DFT results

Q: What does TASK give for RbPtO6I [P312, #149] (remark: doubtful)?
A: The conduction-band effective mass is 1.94 m_0.